formula & system & theory & remark & result \\
\hline
CH$_3$CH(CH$_3$)OH(ads) → CH$_3$CH(CH$_3$)O(ads) + H(ads) on acetylacetonate-covered Rh(111) (1.9 ligands/nm²) & 1.57 nm² cell, acac: acetylacetonate & r2SCAN+rVV10//rev-vdW-DF2 & the same calculation in rev-vdW-DF2 missed its lab check on clean surfaces' barriers; the barrier may be too high, as the path starts above the reactants' lowest state; the slab's lower magnetic state isn't used; the clean surface's cell may differ in width & transition-state energy relative to that on the clean surface, both referenced to the gas phase 0.05 eV \\
S-doped monoclinic HfO$_2$ (P21/c) with S on 1.56% of anion sites & supercell of Hf$_{32}$O$_{63}$S, σ$_{ij}$ = 0 for all components & HSE & not checked against measurements & average high-frequency dielectric constant ε$_∞$ 4.37 \\
acid hydrolysis of the Si–N bond in the silicon nitride cluster model Si(OH)$_3$-NHSiH$_3$ by H$_3$O⁺ in aqueous solution & 4 added explicit waters, c(etchant) = 1 mol/L, along the associative path & r2SCAN-D4/SMD//B3LYP-D4 & this method missed its lab check & G$_{rel}$ of the reactant complex (RC) at 25 °C, with the infinitely separated reactants set to zero 15.4 kJ/mol; G$_{rel}$ of the 1st TS (forming Si–O bond, 25 °C, zero at separated reactants) 32.3 kJ/mol; relative Gibbs energy of intermediate 1 (adduct, 25 °C, separated reactants = 0) 9.4 kJ/mol; Gibbs free energy of the second intermediate (adduct) relative to the separated reactants at 25 °C 21.7 kJ/mol; free energy of the third transition state (Si-N bond breaking) with respect to the isolated reactants at 25 °C 26.6 kJ/mol; relative Gibbs energy of the post-reaction complex (25 °C, separated reactants as zero) -39.1 kJ/mol \\
a-InZnO (In:Zn = 1:2) & O atom (bonded to 4 Zn; 3.57 Å from the defect) at interstitial H (charge -1; as a hydroxyl; nearest metals Zn at 2.7 Å, In at 2.7 Å, Zn at 2.8 Å, Zn at 3.1 Å and Zn at 3.1 Å) & r²SCAN & such values missed their lab check; a learned potential made the glass; it may ionize in a larger cell; metals trap two of the electrons, and in HSE06 such forms are almost never as stable as charge +1; includes a lasting rearrangement of the glass; the sign means little, as η is near 1 & ¹⁷O C_Q -2.65 MHz; quadrupolar asymmetry 0.93 \\